Simulation summary

Q: What does r2SCAN give for TiVH₂ (P2/m, no. 10)?
A: The magnetic moment is 0.00 μB per atom.

Task: estimate the r2SCAN+rVV10 result for ordered K₀.₂Na₀.₈Cl (C2/m, no. 12).
Answer: magnetic moment 0.00 μB per atom

Q: What does r2SCAN give for RuB2-type osmium diboride?
A: The magnetic moment is 0.00 μB per atom.

Task: estimate the r2SCAN result for Pd₆AlSe₂ (I4mm, no. 107).
Answer: magnetic moment 0.00 μB per atom

Task: estimate the r2SCAN result for Ca₂CdWO₆ (P2₁/c, no. 14).
Answer: magnetic moment 0.00 μB per atom

Task: estimate the r2SCAN+rVV10 result for In₃Se₂Cl₅ (R3, no. 146).
Answer: magnetic moment 0.00 μB per atom

Q: What does r2SCAN give for Ta₃W₂Ir (P3̄m1, no. 164)?
A: The magnetic moment is 0.00 μB per atom.

Q: What does r2SCAN give for La₅Sc₃O₁₂ (P1̄, no. 2)?
A: The magnetic moment is 0.00 μB per atom.

Q: What does r2SCAN+rVV10 give for Ba₂PbO₃ (P321, no. 150)?
A: The magnetic moment is 0.00 μB per atom.

Q: What does r2SCAN give for ordered Ta₀.₂₅Nb₀.₇₅BO₄ (P4̄m2, no. 115)?
A: The magnetic moment is 0.00 μB per atom.

Q: What does r2SCAN give for Pd₂GeTe₆ (P3̄m1, no. 164)?
A: The magnetic moment is 0.00 μB per atom.

Task: estimate the r2SCAN result for lithium metaborate (LiBO₂) (C2, no. 5).
Answer: magnetic moment 0.00 μB per atom